Computed values

Within DFT-PBEsol, polar orthorhombic (Pca21) ZrO2 with Nb on 3.12% of the cation sites and N on 1.56% of the anion sites (stress-free, one quasi-random Zr31NbO63N cell, single domain, axis 1 the long one and 3 along the polarization as counted from fluorite) (remark: not checked against measurements) is found to have a stress-form piezoelectric constant (e33) of -1.54 C/m², a stress-form piezoelectric constant (e31) of -1.73 C/m², a stress-form piezoelectric constant (e32) of -1.89 C/m², a stress-form piezoelectric constant (e15) of -0.30 C/m² and a stress-form piezoelectric constant (e24) of 0.82 C/m². An O atom (bonded to 1 Ga and 3 Zn at 1.86 to 2.08 Å) in amorphous mixed oxide of indium, gallium and zinc in the atomic proportions 2:1:3 (defect-free quenched configuration #2) was studied in HSE06 on r²SCAN geometries (remark: such values missed their lab check; a learned potential made the glass), where its ¹⁷O NMR quadrupolar coupling parameter C_Q equals 2.47 MHz. the reaction CH3O(a) → CH3(a) + O(a) on Al-terminated γ-TiAl(110) was studied in r²SCAN+rVV10//rev-vdW-DF2 (remark: the same calculation in rev-vdW-DF2 missed its lab check; the energy of spin polarization is rev-vdW-DF2's; the program warned about an electronic state; the slab's lower magnetic state isn't used), where its forward barrier Ea,fwd, referenced to the adsorbed reactant equals 1.25 eV. Within DFT (r2SCAN), polar orthorhombic (Pca2_1) ZrO2, La on 12.5% of cation sites, Ge on 6.25% of cation sites, compensating O vacancies on 3.12% of O sites (zero external stress, random alloy modelled by one Zr26La4Ge2O62 SQS) (remark: the polar phase is strongly distorted; a more distorted form of the stress-free polar phase is lower) is found to have a ⟨ε^S⟩, static relative permittivity of 27.2, a clamped static relative permittivity along a (long axis) of 22.8, an ε22(0), electronic plus ionic, at fixed strain of 28.5 and a static dielectric tensor component ε33 at fixed strain, with 3 along the polar axis c of 30.3. Within harmonic transition-state theory on RPBE//rev-vdW-DF2, RuF* → Ru* + F* on O-precovered Ru(0001) (11.8 O/nm²) (slab area 1.02 × 10⁻¹⁴ cm² per cell) (remark: the products may have a lower form, or attract) is found to have a log10 of the reverse rate coefficient in s⁻¹ per surface site at 300 °C, for unit coverages of the reacting species of 13.1. the gallium–rhodium neutral-atom pair in isolation (state: lowest found, energy reference: free atoms) was studied in scalar-relativistic LDA (remark: not checked against measurements), where its pair interaction energy at an interatomic distance of 0.3 Å equals 8731.4 eV, its pair interaction energy at an interatomic distance of 0.35 Å equals 5846.3 eV, its pair interaction energy at an interatomic distance of 0.4 Å equals 4054.7 eV, its pair interaction energy at an interatomic distance of 0.45 Å equals 2922.7 eV, its pair interaction energy at an interatomic distance of 0.5 Å equals 2113.7 eV and its pair interaction energy at an interatomic distance of 0.6 Å equals 1102.0 eV. the reaction Mo(PhMe)2(g) + 14 O2(g) → Mo(s) + 14 CO2(g) + 8 H2(g) was studied in RPBE//rev-vdW-DF2 (remark: this method missed its lab check, putting depositions too far uphill), where its electronic reaction energy ΔEr equals -55.05 eV, its reaction free energy at 200 °C with each gas at 1 bar equals -59.83 eV, its reaction free energy at 300 °C with each gas at 1 bar equals -60.61 eV and its reaction free energy at 400 °C with each gas at 1 bar equals -61.43 eV. the reaction GeH2(NH3)(g) → GeH2(g) + NH3(g) was studied in B2GP-PLYP-D3(BJ)//ωB97X-D3(BJ) (remark: not checked against measurements), where its bond dissociation energy at 0 K equals 0.91 eV. Within hybrid DFT (HSE06), a Ru atom occupying an Y lattice site (Ru_{Y}) in Y3Al5O12 garnet is found to have an emission bandwidth at 300 K for electron capture by a center of charge +1 of 0.68 eV. Within PBEsol on r²SCAN+rVV10 geometries, a free-standing (111) film of 5 cation layers cut from cubic P-43m ZrO2 (in-plane lattice relaxed, with areas as cut, bare, held to its symmetry) (remark: not checked against measurements) is found to have an E_rel of the parent crystal (reference: bulk monoclinic P21/c) of 100.1 meV per cation. A Zr atom occupying an Al lattice site (Zr_{Al}) in AlN (aluminium nitride) (q = +1, without phonon-carrier scattering, orientational average) was studied in PBEsol (partly with r²SCAN force constants) + T-matrix and Boltzmann transport (remark: the same calculation in r2SCAN missed its lab check on dopants that give free carriers; the defect's scattering is probably a little low), where its defect concentration for a 10% reduction in lattice thermal conductivity at 300 K equals 3.2e+18 per cm³ and its defect concentration for a 50% reduction in lattice thermal conductivity at 300 K equals 6e+19 per cm³. gaseous TiMeF (name: fluoro(methyl)titanium) was studied in binary-encounter-Bethe (BEB) theory on Hartree-Fock orbitals with an ωB97M-V threshold (remark: not checked against measurements; Hartree-Fock's electronic state may differ from DFT's), where its total electron-impact ionization cross section Q_ion(50 eV) equals 7.18 Å², its total electron-impact ionization cross section Q_ion(70 eV) equals 7.72 Å², its total electron-impact ionization cross section Q_ion(100 eV) equals 7.68 Å², its total electron-impact ionization cross section Q_ion(200 eV) equals 6.38 Å², its total electron-impact ionization cross section Q_ion(500 eV) equals 3.92 Å² and its total electron-impact ionization cross section Q_ion(1000 eV) equals 2.42 Å². A Hg atom occupying a Ga lattice site (Hg_{Ga}) in monoclinic InGaZnO4 (indium gallium zinc oxide) (P2/m, #10) (Ga and Zn ordered in rows, charge 0, spin 1/2, about Cs symmetry, nucleus: In with 6 O at 2.15 to 2.22 Å, 5.67 Å from the atom with the most spin, mean of 2 alike) was studied in DD-PBE0 on HSE06 geometries (remark: the isotropic part lacks core polarization), where its ¹¹⁵In isotropic hyperfine constant equals -26.8 MHz and its ¹¹⁵In anisotropic HF coupling A_aniso (A∥ = A_iso + 2A_aniso) equals 0.55 MHz. Substitutional Rh (Rh_{C}) in cubic diamond (carbon) (global-minimum configuration found for each charge state) was studied in DFT (r2SCAN) (remark: the spin is unsure), where its acceptor ionization energy (0/1-) equals 3.76 eV, its pressure coefficient of ε(0/-1) − EV equals 4 meV/GPa and its pressure derivative of the (0/-1) level depth below the conduction-band minimum equals 1 meV/GPa. Within DFT-PBEsol, hydrogen at the coincidence-lattice interface between the (111) face of Rh and the (0001) face of Ti (Γ = 1/1.00 atoms/nm², 16:13 interface supercell, twisted by 13.9°, Ti lattice strained 1.6% and 1.6%) (remark: the same calculation in r2SCAN missed its lab check; an idealized interface, with no sites tried inside the Ti; the conductor would break within itself first) is found to have a Rice-Wang ΔW_sep per solute, solute retained on the cleaved Rh surface (< 0 embrittling) of 0.07 eV. Within DFT-PBEsol, HfO2 in the monoclinic P21/c phase (in-plane cell vectors of the polar phase's (101) plane scaled by +1% biaxial strain, own orientation of lowest energy) (remark: not checked against measurements; the monoclinic phase is strongly distorted) is found to have a shortest lattice parameter of the pseudocubic cell of 5.068 Å, an intermediate pseudocubic lattice parameter of 5.121 Å and a longest pseudocubic lattice constant of 5.529 Å. vacant N site near the junction of Si3N4 with the (001) surface of Si (interface 1, depth 2.1 Å into a-Si3N4, 3 silicon neighbors) was studied in TASK (remark: one site in one model; one charge is only metastable; the same calculation in HSE06 missed its lab check), where its 0/-1 CTL with respect to the VBM of Si equals 1.18 eV. gaseous WI3 was studied in PBE0-D3(BJ), where its dipole moment equals 0.00 D, its HOMO eigenvalue equals -6.36 eV, its computed HOMO-LUMO separation equals 2.97 eV, its zero point energy equals 4.7 kJ/mol, its S⦵(298 K) equals 397 J/(mol K) and its harmonic ν̃ of the most intense IR band equals 237 1/cm. the ZnBr2 + ZnBr2 fragmentation channel of gas-phase (ZnBr2)2 was studied in B2GP-PLYP-D3(BJ)//ωB97X-D3(BJ) (remark: not checked against measurements), where its bond dissociation energy at 0 K equals 0.94 eV. gaseous BH2(CO)⁻ (singlet, anion of: carbonyldihydridoboron) was studied in ωB97X-D3(BJ), where its zero-point energy EZP equals 0.706 eV, its smallest harmonic wavenumber equals 363 1/cm and its highest ν_harm equals 2559 1/cm. substitutional Ti–S vacancy complex, with Ti at the W site, in freestanding monolayer 2H-WS2 was studied in r²SCAN+rVV10 (remark: depends on the cell's size; such values missed their lab check), where its (1+/0) defect level above the top of the valence band equals -0.19 eV, its donor ionization energy (1+/0) equals 2.16 eV and its ε(+1/0) − E_vac equals -6.14 eV. Within rev-vdW-DF2, CHCH2CHC* → CCH2CHC* + H* on Ir(211) is found to have a length of the breaking C-H bond in the transition state of 1.45 Å, a transition-state imaginary-mode wavenumber with immobile slab atoms, sign dropped of 684 1/cm, a total net Bader charge of the adsorbed species in the TS geometry of -0.58 e and a ΔZPE‡ (forward) of -0.12 eV. Within PBEsol ΔSCF on r²SCAN+rVV10 geometries, a Si atom (in C3H9Si; bonded to 3 C, and to O of the surface) of the adsorbed product of the step SiMe3Cl → SiMe3* + Cl* on clean α-Al2O3(0001) surface (at a coverage of 0.73/nm²) (remark: its lab check passed, but had no case like this; the product may have lower forms) is found to have a Si 2p3/2 binding energy (referenced to the vacuum level of the adsorbate-free surface, calibrated to one measured line) of 105.90 eV. Within transition-state theory on HSE06-D3(BJ)//r²SCAN+rVV10, HfCl4 adsorbed on a full inhibitor layer of benzotriazole (bound by benzotriazole + NH2* → C6H4N3* + NH3; 3.4 per nm²) on a-Si3N4 surface bearing 4.3 NH2 groups and 4.3 NH groups per nm² (1.16 nm² of surface per supercell) (remark: not checked against measurements; one patch of a glass that a learned potential made; the slab has a lower form; with estimated vibrations) is found to have a kB T² d ln k_des/dT for molecular desorption at 250 °C of 0.65 eV, a decadic logarithm of the molecular desorption rate constant in s⁻¹ at 150 °C of 8.7, a decadic logarithm of the molecular desorption rate constant in s⁻¹ at 250 °C of 10.2 and a decadic logarithm of the molecular desorption rate constant in s⁻¹ at 350 °C of 11.2.